## bare Pt(111), reaction Me* + H* → CH4 (ligand's removal by adsorbed hydrogen; following CH4 → Me* + H*), 1.07 nm² cell
r²SCAN+rVV10 results
remark: its electronic state is in doubt
R(H-C) in the transition-state geometry, new bond: 1.47 Å
TS bond length r(H–Pt), shortest of 3 bonds broken in the reaction: 2.16 Å
length of the longest of 3 scissile H–Pt bonds in the TS geometry: 4.19 Å
TS bond length of the C–Pt bond that is cleaved: 2.20 Å
lower bound on the size of the imaginary frequency along the reaction coordinate at the TS: 915 cm-1

## biaxially strained (+3.0%) GaN(0001) with H termination outside the reaction site, reaction NH3(g) + CH3* → NH2* + CH4(g) (exchange with a surface group; the molecule's H atom bonds to the surface group's C atom, and the rest of the molecule stays on the surface) at a surface Ga atom, H on three top atoms in four, a neighbouring Ga bears H, 1.11 nm² cell
r²SCAN+rVV10 results
R(H-C) in the transition-state geometry, new bond: 1.27 Å
TS bond length of the N–H bond that is cleaved: 1.54 Å
TS bond length of the Ga–C bond that is cleaved: 2.23 Å
lower bound on the size of the imaginary frequency along the reaction coordinate at the TS: 884 cm-1

## otherwise unpassivated InN(10-10) surface, reaction H2(g) + CH3* → H* + CH4(g) (exchange with a surface group; the molecule's H atom bonds to the surface group's C atom, and the rest of the molecule stays on the surface) at a surface In atom, a neighbouring N bears H, 1.61 nm² cell
r²SCAN+rVV10 results
R(H-C) in the transition-state geometry, new bond: 1.45 Å
d(H–H) at the TS (bond cleaved): 1.01 Å
TS bond length of the In–C bond that is cleaved: 2.35 Å
lower bound on the size of the imaginary frequency along the reaction coordinate at the TS: 1075 cm-1